Calculated properties

pristine TiN(100), surface Ti atom (bonded to 5 N, and to N of the adsorbate; 0.1 Å below the adsorbate-free surface's top heavy atom) beside intact adsorbed N2, adsorption density 0.86 nm⁻² by r²SCAN+rVV10 -> minimum Ti–N bond length 2.10 Å, maximum bond distance r<sub>max</sub>(Ti–N) 2.14 Å, substrate–adsorbate bond distance d(Ti–N) 2.17 Å